r²SCAN+U+rVV10 predicts that MnSb2F12 (P-1) has an a-axis hole mass m_h,a of 13 m₀.
r2SCAN predicts that RuRhAlSi (No. 216) has an unscreened Drude plasma energy of 4.10 eV, a lowest bulk plasmon energy of 23.45 eV, a fraction of incident sunlight absorbed by an opaque specimen of 51 %, a luminous transmittance T_lum for a 10 nm thin film of 31 % and an average interband contribution to Im(ε) in the 800–2500 nm range of 21.
r2SCAN predicts that LaRu2Sn2 (No. 139) has a Fermi-level DOS projected onto La 5d orbitals (per eV per La atom) of 0.56, a Fermi-level DOS projected onto La 4f orbitals (per eV per La atom) of 0.064, a Fermi-level DOS projected onto Ru 4d orbitals (per eV per Ru atom) of 0.55, a Fermi-level DOS projected onto Sn 5s orbitals (per eV per Sn atom) of 0.034 and a Fermi-level DOS projected onto Sn 5p orbitals (per eV per Sn atom) of 0.19.
r2SCAN gives LaRuGa (No. 129) a magnitude of e²qQ/h at the Ru site of 127 MHz, a position of the highest-frequency peak in the ruthenium NQR spectrum of 38.0 MHz, a principal component of the electric field gradient at the gallium site of -0.90 ×10²¹ V/m², an EFG asymmetry parameter η at the Ga site of 0.00, a magnitude of e²qQ/h at the Ga site of 3.72 MHz and a position of the highest-frequency peak in the gallium NQR spectrum of 1.86 MHz.
r²SCAN with spin–orbit coupling predicts that C22H14N8O14 (No. 2) has a valence-band spin splitting of 0.00 meV, a k-linear spin-splitting coefficient of the valence band of 0.00 eV Å, a conduction band spin-splitting energy of 0.00 meV and a CB spin-splitting coefficient α of 0.00 eV Å.
r2SCAN gives HfMn3 (No. 156) an absolute value of the spin moment μ_S at the Hf site (SOC included) of 0.17 μ_B.
r²SCAN+rVV10 predicts that Rb2NaTl3Br6 (C2/m) has a minimum Na–Br interatomic distance of 3.01 Å, a minimum Tl–Br interatomic distance of 3.25 Å and a minimum Rb–Br interatomic distance of 3.34 Å.
r2SCAN predicts that orthorhombic palladium monosilicide has a bulk modulus B of 163 GPa.
r2SCAN gives Ti3Mn2Ga3 (No. 189) a ρλ along the worst axis of 35.5 ×10⁻¹⁶ Ω m² and a transport spin polarization of 58 %.
r2SCAN predicts that Mn2Fe2Ni2GaAl (No. 115) has a magnetic moment at the Al site of -0.04 μ_B.
r2SCAN gives SrPd3O6 (Cmmm) a Fermi-level density of states of 0.074 per eV per atom.
r2SCAN predicts that Li2NpPuF8 (No. 82) has a minimum Li–F interatomic distance of 1.90 Å, a minimum Pu–F interatomic distance of 2.37 Å and a minimum Np–F interatomic distance of 2.38 Å.